Calculated properties

Calculations on a Cu (111) contact to GaSe monolayer with r2SCAN+rVV10 yield a unrelaxed work of separation of 0.658 J/m², a spacing of 2.51 Å, a work function of the contact of 4.96 eV and a change of vacuum level on adding the sheet of -0.937 eV.